## nitrogen vacancy with an added oxygen atom near the interface of Si3N4 deposited on the polar faces of Al0.25Ga0.75N, in Al0.25Ga0.75N, 3.9 Å from the metal-polar Al0.25Ga0.75N(0001)/Si3N4 interface (no. 1)
hybrid DFT (HSE06) results
remark: one site in one model; not checked against measurements
passivation reaction energy (negative if exothermic) exchanging atoms with O2 molecules (Fermi level at mid-gap of Al0.25Ga0.75N): -5.08 eV
passivation reaction energy (negative if exothermic) from H2O, releasing H2 (Fermi level at mid-gap of Al0.25Ga0.75N): -2.47 eV